Calculated properties

compound	case	theory	remark	2D density of O(film)···W(electrode) close contacts [per nm²]	smallest interatomic separation between film-side O and electrode-side W [Å]	avg. contact length, film O to electrode W [Å]	2D density of Zr(film)···W(electrode) close contacts [per nm²]	smallest interatomic separation between film-side Zr and electrode-side W [Å]	avg. contact length, film Zr to electrode W [Å]
(001)-oriented polar orthorhombic Hf0.5Zr0.5O2 (space group Pca2_1) between short-circuited (110)-oriented tungsten electrodes	4 cation planes thick, ordered alloy, bcc W strained to fit the film, abrupt single-domain model, polarization counted from cubic fluorite, at the interface that the polarization points toward	r2SCAN+rVV10	not checked against measurements	8.8	2.03	2.10	15.1	2.81	3.25